Calculated properties

B2GP-PLYP-D3(BJ)//ωB97X-D3(BJ) run on the gas-phase dissociative ionization e⁻ + Hf(NMe2)2(OH)2 → Hf(NMe2)(OH)2⁺ + NMe2 + 2 e⁻ (remark: not checked against measurements) finished: thermochemical threshold energy at 0 K = 9.97 eV
scalar-relativistic Hartree-Fock run on single gas-phase pair of neutral Zr and Xe atoms, lowest-energy state found, with respect to the isolated atoms (remark: not checked against measurements) finished: interaction energy (2.4 Å apart) = 2.652 eV, interaction energy (2.6 Å apart) = 1.380 eV, interaction energy (2.8 Å apart) = 0.744 eV, interaction energy (3 Å apart) = 0.430 eV, interaction energy (3.25 Å apart) = 0.247 eV
DFT-r2SCAN run on Ce-doped polar orthorhombic HfO2 (Pca2₁) with Ce on 6.25% of cation sites, (111) film biaxially strained by -2%, one Hf30Ce2O64 SQS, P reversal in 32 f.u., lowest path found, path unconstrained (remark: not checked against measurements) finished: switching barrier = 34.8 meV per formula unit
PBEsol on rescaled r2SCAN geometries run on RuAl [Pm-3m], free-standing 0.44 nm diameter [111] nanowire, 6 atoms per repeat, as Al3Ru3 (remark: this method missed its lab check on elements' work functions) finished: work function = 4.56 eV
DFT-PBEsol run on Gd+Nb co-substituted ZrO2 with the tetragonal P42/nmc structure (cation-site fractions: 3.12% Gd, 3.12% Nb), 0 GPa, Zr30GdNbO64 quasirandom supercell, single configuration (remark: the same calculation in r2SCAN+rVV10 missed its lab check) finished: energy relative to the polar Pca21 phase = 19.7 meV per formula unit
DFT-PBEsol run on t-HfO2:Al (P42/nmc) with 12.5% Al on the cation sublattice and 3.12% charge-compensating V_O on the O sublattice, coherent with the (001) plane of the polar phase at +2% biaxial strain, in its own most stable orientation, one SQS supercell (Hf28Al4O62) (remark: not checked against measurements; the tetragonal cell is distorted, and is tetragonal only on average) finished: shortest edge of the pseudocubic cell = 4.963 Å, middle edge of the pseudocubic cell = 5.076 Å, longest edge of the pseudocubic cell = 5.348 Å
r2SCAN with HSE06 band edges run on YAG (YAG) [Ia-3d], Er_Y, at the chemical-potential limit giving the lowest formation energy, Δμ(Er) = -7.96 eV, Δμ(Y) = -8.06 eV (elemental references) (remark: the guest's 4f shell is frozen; not checked against measurements) finished: formation energy with Fermi level at valence band top (charge 0) = 0.00 eV, formation energy with Fermi level in mid gap = 0.00 eV
r2SCAN ΔSCF on r2SCAN+rVV10 geometries run on α-cristobalite SiO2(101) with 4.9 single silanols per nm², N atom (in C4H11N2, which has no bond to the surface; bonded to H and 2 C; donating an H bond to O; N-C 1.32 to 1.46 Å) of reacted N,N'-dimethylacetamidine (turned into C4H11N2 (with H from the slab, with no bond to the surface)), coverage 0.61 per nm² (remark: not checked against measurements; other products may be lower) finished: core-level N 1s binding-energy shift (relative to N bonded to H and 2 C in gaseous HMe-amd) = 0.66 eV, initial-state part of the N 1s shift (relative to N bonded to H and 2 C in gaseous HMe-amd) = 1.62 eV, final-state (screening) part of the N 1s shift (relative to N bonded to H and 2 C in gaseous HMe-amd) = -0.96 eV